Compound	System	Method	Remark	Co-adsorption energy of both molecules before reaction (negative if bound) [eV]
slab of Ge(111) whose top-layer atoms are each capped with one H	etch step (*Ge)Ge(OH)3 + H2O(g) + NH3(g) → *GeH + Ge(OH)4(g) + NH3(g) (H2O breaking the last Ge-Ge back bond, with NH3 as the proton's relay; once the site has reacted with 2 H2O), cell area 1.25 nm²	rev-vdW-DF2//r²SCAN+rVV10	not checked against measurements	-0.97